[DFT (PBEsol)] Fe8Ag (I4/mmm): mean atomic volume = 12 Å3/atom